Calculated properties

Li2KAs (space group Pmmn), (100) surface, slab thickness = 8.9 Å; MS2 (remark: doubtful: it includes the strain energy of another functional's geometry); surface energy per unit area 0.59 J m⁻²
chalcopyrite zinc tin arsenide, Sc substituting for Zn, Sc doping level: 25%; DFT-LDA; calculated gap between the highest occupied and lowest unoccupied levels 0.000 eV
VMn3Te8 (space group R-3m); rVV10; frequency of the lowest Γ-point optical mode (negative values denote imaginary frequencies) 61.36 1/cm
ZnAgNiLa2 (space group P2_1/m), (010) surface, slab thickness = 9.0 Å; HISS+SOC; calculated bandgap energy 0.00 eV
Ti3AsSe3 (space group P63/m), (10-10) surface, 8.5 Å film; DFT (r2SCAN); surface energy per unit area 0.99 J m⁻²
ZrTl4Te4 (space group P-1); DFT (PBEsol); V/N 31.8 A^3/atom
SrGe2O5 (space group P-1), neutral Ge vacancy defect (site 3 of 3), 48 atoms per supercell, pure elements as reference; DFT (PBEsol); energy of formation 8.86 eV
MoZrTi2Te8 (space group P2/m), free-standing 2D crystal, 1L; HISS (remark: not the ground state); largest local magnetic moment (spin contribution) 2.363 μ_B
CrSeI (space group P2_1/m); r²SCAN+rVV10; largest local magnetic moment (spin contribution) 3.094 μ_B
Pt2Sc3Mg (space group Pmc2_1), Ti substituting for Sc (site 1 of 3), substituted fraction x = 1/12; r²SCAN-L; electronic DOS in a window of about ±0.4 eV centered on the Fermi energy 0.816 states/eV per atom
InZr4N3 (space group P6_3/mmc), neutral N vacancy defect (site 1 of 2), 48 atoms per supercell, pure elements as reference; DFT (PBEsol); energy of formation 3.61 eV
NiCo3SiGe (space group Pmn2_1), neutral Ni-on-Co antisite defect (next to 5 Co, 3 Ge, 3 Ni and 2 Si), supercell of 24 atoms; HSE12s; electronic DOS in a window of about ±0.4 eV centered on the Fermi energy 0.219 states/eV per atom; spin polarisation of the electronic states near the Fermi level -2.44 %; total spin moment per cell 16.87 μ_B; largest local magnetic moment (spin contribution) 1.809 μ_B